DFT results

Migration of the carbon interstitial in TiAl$_{3}$ [I4/mmm] was studied in r2SCAN (remark: not checked against measurements), where its diffusion barrier in the (001) plane without zero-point correction equals 2.20 eV and its ZPE-corrected diffusion barrier in the (001) plane equals 2.16 eV.